{"formula": "dissociative electron capture by gaseous AgCl(NH3) to form atomic chlorine and Ag(NH3)⁻ (a loose cluster of fragments)", "xc": "CCSD(T)//ωB97X-D3(BJ)", "remark": "not checked against measurements", "reaction threshold energy from thermochemistry at 0 K [eV]": 2.92}
{"formula": "the gas-phase dissociative ionization e⁻ + TiCl4(PMe3) → TiCl3(PMe3)⁺ + Cl + 2 e⁻", "xc": "r2SCAN-D4//ωB97X-D3(BJ)", "remark": "not checked against measurements", "reaction threshold energy from thermochemistry at 0 K [eV]": 10.14}
{"formula": "the gas-phase dissociative ionization e⁻ + BCl2(NHtBu) → BCl2⁺ + NHtBu + 2 e⁻", "xc": "r2SCAN-D4//ωB97X-D3(BJ)", "remark": "not checked against measurements", "reaction threshold energy from thermochemistry at 0 K [eV]": 12.66}
{"formula": "gas-phase dissociative ionization e⁻ + Nb(NtBu)Cl3 → Nb(NtBu)Cl2 + Cl⁺ + 2 e⁻", "xc": "r2SCAN-D4//ωB97X-D3(BJ)", "remark": "not checked against measurements", "reaction threshold energy from thermochemistry at 0 K [eV]": 17.70}
{"formula": "gas-phase dissociative electron attachment e⁻ + HfCp2(OMe) → HfCp(OMe)⁻ + Cp", "xc": "B2GP-PLYP-D3(BJ)//ωB97X-D3(BJ)", "remark": "not checked against measurements; spin-contaminated", "reaction threshold energy from thermochemistry at 0 K [eV]": 4.26}
{"formula": "the gas-phase dissociative ionization e⁻ + Ga(CH2tBu)Cl2 → Ga(CH2tBu)Cl + Cl⁺ + 2 e⁻", "xc": "B2GP-PLYP-D3(BJ)//ωB97X-D3(BJ)", "remark": "not checked against measurements", "reaction threshold energy from thermochemistry at 0 K [eV]": 17.23}
{"formula": "gas-phase dissociative electron attachment e⁻ + MoOCl(NMe2) → MoO(NMe2) + Cl⁻", "xc": "ωB97M-V//ωB97X-D3(BJ)", "remark": "not checked against measurements; a ground state's spin is unsure", "reaction threshold energy from thermochemistry at 0 K [eV]": 0.89}
{"formula": "F⁻ + GaFBr⁺ ion-pair channel of gas-phase GaF2Br under electron impact", "xc": "PBE0-D3(BJ)//ωB97X-D3(BJ)", "remark": "not checked against measurements", "reaction threshold energy from thermochemistry at 0 K [eV]": 10.19}